{"compound": "monoclinic Tl2Ti2AsPSe10", "space_group": "Cm", "method": "rev-vdW-DF2", "mean spacing of the layers [Å]": 5.748}
{"compound": "HfZrTaSe6", "space_group": "Cm", "method": "PBE+D3(BJ)", "mean spacing of the layers [Å]": 6.066}
{"compound": "monoclinic Ge5SiAsP5", "space_group": "Cm", "method": "PBE+D3(BJ)", "mean spacing of the layers [Å]": 6.084}
{"compound": "monoclinic Ge2SSe", "space_group": "P2_1/m", "method": "rVV10", "mean spacing of the layers [Å]": 5.532}
{"compound": "monoclinic WMoS3Te", "space_group": "Pm", "method": "r²SCAN+D3(BJ)", "mean spacing of the layers [Å]": 6.546}
{"compound": "monoclinic zirconium triselenide", "space_group": "P2_1/m", "method": "PBE+D3(BJ)", "mean spacing of the layers [Å]": 9.247}
{"compound": "monoclinic Ta2PdSe6", "space_group": "C2/m", "method": "PBE+D3(BJ)", "mean spacing of the layers [Å]": 6.040}
{"compound": "monoclinic In3Ga3S2Se4", "space_group": "Cm", "method": "PBE+D3(BJ)", "mean spacing of the layers [Å]": 8.062}
{"compound": "monoclinic NaGeI3", "space_group": "P2_1/m", "method": "PBE+D3(BJ)", "mean spacing of the layers [Å]": 5.607}
{"compound": "monoclinic BiSbSe3", "space_group": "C2/m", "method": "PBE+D3(BJ)", "mean spacing of the layers [Å]": 9.148}
{"compound": "tolbachite (copper dichloride)", "method": "r²SCAN+D3(BJ)", "mean spacing of the layers [Å]": 5.729}
{"compound": "monoclinic LiBiCl4", "space_group": "C2/m", "method": "PBE+D3(BJ)", "mean spacing of the layers [Å]": 5.890}
{"compound": "monoclinic Bi4SSe5", "space_group": "Pm", "method": "PBE+D3(BJ)", "mean spacing of the layers [Å]": 9.447}
{"compound": "monoclinic VSnS4", "space_group": "P2/m", "method": "PBE+D3(BJ)", "mean spacing of the layers [Å]": 5.419}
{"compound": "monoclinic Hf2Sn2S3Se5", "space_group": "Cm", "method": "r²SCAN+D3(BJ)", "mean spacing of the layers [Å]": 6.149}
{"compound": "Ge2Bi3SbTe8", "space_group": "Pm", "method": "rev-vdW-DF2", "mean spacing of the layers [Å]": 13.76}
{"compound": "monoclinic BiSb3Te6", "space_group": "Pm", "method": "PBE+D3(BJ)", "mean spacing of the layers [Å]": 9.995}
{"compound": "monoclinic BiSbTe3", "space_group": "P2/m", "method": "r²SCAN+D3(BJ)", "mean spacing of the layers [Å]": 10.41}
{"compound": "monoclinic Bi2Sb4Se3Te6", "space_group": "C2/m", "method": "PBE+D3(BJ)", "mean spacing of the layers [Å]": 9.829}
{"compound": "monoclinic LuTaS2Se2", "space_group": "Pm", "method": "PBE+D3(BJ)", "mean spacing of the layers [Å]": 5.811}
{"compound": "Sn3S4Se2", "space_group": "C2/m", "method": "PBE+D3(BJ)", "mean spacing of the layers [Å]": 5.906}
{"compound": "monoclinic W2HfMoS4Se4", "space_group": "Pm", "method": "PBE+D3(BJ)", "mean spacing of the layers [Å]": 6.111}
{"compound": "monoclinic WMo3S8", "space_group": "Cm", "method": "r²SCAN+D3(BJ)", "mean spacing of the layers [Å]": 6.146}
{"compound": "monoclinic TaSnS3Se", "space_group": "Pm", "method": "r²SCAN+D3(BJ)", "mean spacing of the layers [Å]": 5.898}
{"compound": "monoclinic Mg2SnBr6", "space_group": "C2/m", "method": "PBE+D3(BJ)", "mean spacing of the layers [Å]": 6.359}
{"compound": "monoclinic MoReS2Se2", "space_group": "Cm", "method": "PBE+D3(BJ)", "mean spacing of the layers [Å]": 6.202}
{"compound": "ZrSSe", "space_group": "C2/m", "method": "r²SCAN+D3(BJ)", "mean spacing of the layers [Å]": 6.035}
{"compound": "monoclinic HfSnS4", "space_group": "P2/m", "method": "r²SCAN+D3(BJ)", "mean spacing of the layers [Å]": 5.915}
{"compound": "monoclinic molybdenum sulfoselenide", "space_group": "Pm", "method": "PBE+D3(BJ)", "mean spacing of the layers [Å]": 6.178}
{"compound": "AlB3N2P2", "space_group": "Cm", "method": "PBE+D3(BJ)", "mean spacing of the layers [Å]": 6.053}
{"compound": "monoclinic NbWTe4", "space_group": "Cm", "method": "PBE+D3(BJ)", "mean spacing of the layers [Å]": 6.644}
{"compound": "monoclinic MoWTe4", "space_group": "C2/m", "method": "rev-vdW-DF2", "mean spacing of the layers [Å]": 7.040}